RhLaH6 (space group R-3m, No. 166); SevenNet-0 (machine-learned potential); shear modulus (Hill average): 19.88 GPa; Young's modulus (Hill average): 53.70 GPa; elastic constant C11: 93.97 GPa; elastic constant C12: 53.92 GPa; elastic constant C13: 40.08 GPa; elastic constant C33: 85.22 GPa
La2MgSr (space group Fm-3m, No. 225); MACE-MPA-0 (machine-learned potential); shear modulus (Hill average): 5.11 GPa; Young's modulus (Hill average): 14.15 GPa; elastic constant C11: 20.89 GPa; elastic constant C12: 20.45 GPa; elastic constant C44: 15.98 GPa; Poisson's ratio (Hill average): 0.386
GaSBr (space group Pmn2_1, No. 31); optB88-vdW; shear modulus (Hill average): 15.18 GPa; Young's modulus (Hill average): 36.72 GPa; Poisson's ratio (Hill average): 0.210
AlAgMg2Se4 (space group I-42m, No. 121); PET-OMAD-S (machine-learned potential); shear modulus (Hill average): 16.04 GPa; Young's modulus (Hill average): 43.60 GPa; elastic constant C11: 66.36 GPa; elastic constant C12: 45.91 GPa; elastic constant C13: 44.29 GPa; elastic constant C33: 63.24 GPa
Mg4CdSe4Te (space group Imm2, No. 44); PBEsol; shear modulus (Hill average): 14.25 GPa; Young's modulus (Hill average): 38.74 GPa; Poisson's ratio (Hill average): 0.359; longitudinal speed of sound in a polycrystal: 4.071 km/s; transverse speed of sound in a polycrystal: 1.910 km/s
AlSc2N3 (space group Pmmm, No. 47); PET-OMat-S (machine-learned potential); shear modulus (Hill average): 154.5 GPa; Young's modulus (Hill average): 371.7 GPa; Poisson's ratio (Hill average): 0.203; longitudinal speed of sound in a polycrystal: 10.01 km/s; transverse speed of sound in a polycrystal: 6.114 km/s; elastic Debye temperature: 913.9 K
InAgPdCo (space group Pmmm, No. 47); MACE-MPA-0 (machine-learned potential); shear modulus (Hill average): 43.75 GPa; Young's modulus (Hill average): 116.5 GPa; Poisson's ratio (Hill average): 0.332; longitudinal speed of sound in a polycrystal: 4.189 km/s; transverse speed of sound in a polycrystal: 2.101 km/s; elastic Debye temperature: 277.0 K
RhIrTiMg (space group F-43m, No. 216); HISS; shear modulus (Hill average): 135.6 GPa; Young's modulus (Hill average): 336.5 GPa; elastic constant C11: 398.1 GPa; elastic constant C12: 125.3 GPa; elastic constant C44: 135.1 GPa; Poisson's ratio (Hill average): 0.241